{"formula": "free-standing (112) slab of tetragonal (P42/nmc) Hf₀.₅Zr₀.₅O₂ with 8 cation layers", "case": "indexed with a = 3.6 Å, b = 3.6 Å, c = 5.2 Å, alternating Hf/Zr layers, coverage of 3 H₂O per 37 Å² surface cell on each side", "xc": "r2SCAN on r2SCAN+rVV10 geometries", "remark": "the same calculation in r2SCAN+rVV10 missed its lab check; it may have no barrier to the lower form; only metastable", "surface energy γ (mean of both faces, relative to the crystal and free H2O at 0 K) [J/m²]": -0.33}
{"formula": "a free-standing (001) film of 6 cation layers cut from θ (C2/m) Al2O3", "case": "indexed on a 11.8 × 2.9 × 5.6 Å cell, 2×1 cell, with 2 H2O taken up on each face per 34 Å² cell", "xc": "LDA on r2SCAN+rVV10 geometries", "remark": "the same calculation in r2SCAN+rVV10 missed its lab check", "surface energy γ (mean of both faces, relative to the crystal and free H2O at 0 K) [J/m²]": -0.44, "ΔE_ads per H₂O vs. the bare slab (exothermic if negative) [eV]": -3.283}
{"formula": "free-standing (100) slab of tetragonal (P42/nmc) ZrO₂ with 8 cation layers", "case": "indices for (a, b, c) = (3.6, 3.6, 5.2) Å, substitutional NH on O sites, 3 per 37 Å² on each side", "xc": "PBEsol on r2SCAN+rVV10 geometries", "remark": "not checked against measurements; it may have no barrier to the lower form; only metastable", "surface energy γ (mean of both faces, relative to the crystal and free NH3 and H2O at 0 K) [J/m²]": 2.57, "ΔE vs. bulk m-phase (P21/c) and free NH₃ and H₂O at 0 K [meV per cation]": 829.7}
{"formula": "freestanding HfO₂ membrane with (-111) faces and 10 cation layers, derived from the monoclinic P21/c polymorph", "case": "unpassivated", "xc": "r2SCAN+rVV10", "remark": "not checked against measurements", "surface energy γ (mean of both faces) [J/m²]": 1.50, "ΔE vs. bulk monoclinic (P21/c) [meV per cation]": 204.3, "absolute difference in E_vac between the top and bottom surfaces [eV]": 0.00}
{"formula": "freestanding (110)-oriented film of SnO₂ in the α-PbO₂ structure (Pbcn, 6 cation layers thick)", "case": "indexed with a = 4.7 Å, b = 5.7 Å, c = 5.2 Å, no adsorbates", "xc": "r2SCAN+rVV10", "remark": "not checked against measurements", "surface energy γ (mean of both faces) [J/m²]": 1.72, "energy with the rutile-structured bulk (P42/mnm) taken as zero [meV per cation]": 388.2, "energy of the parent bulk crystal relative to bulk rutile (P42/mnm) [meV per cation]": 41.3, "absolute difference in E_vac between the top and bottom surfaces [eV]": 0.00}
{"formula": "(10-10) slab in vacuum with 6 cation layers cleaved from bulk wurtzite GaN (space group P6_3mc)", "case": "(2×1) surface cell of 33 Å², 2 NH₃ adsorbed per side", "xc": "one-shot HSE06 on r2SCAN+rVV10 orbitals and geometries", "remark": "not checked against measurements", "surface energy γ (mean of both faces, relative to the crystal and free NH3 at 0 K) [J/m²]": -0.03, "energy with respect to bulk wurtzite (P63mc) and gas-phase NH₃ at 0 K [meV per cation]": -4.6, "ΔE_ads per NH₃ vs. the bare slab (exothermic if negative) [eV]": -1.875}
{"formula": "cubic aluminum", "sg": "Fm-3m", "case": "(401)-oriented surface, stepped surface with (100) terraces, unreconstructed", "xc": "LDA on rescaled PBEsol geometries", "remark": "not checked against measurements", "surface energy γ [J/m²]": 1.18, "experiment": "Al (Fm-3m): mean surface energy = 1.1 J/m² (300 K, approximate)"}
{"formula": "a free-standing (110) film of 12 cation layers cut from anatase (I41/amd) TiO2", "case": "bare", "xc": "one-shot HSE06 on r2SCAN+rVV10 orbitals and geometries", "remark": "not checked against measurements", "surface energy γ (mean of both faces) [J/m²]": 1.22}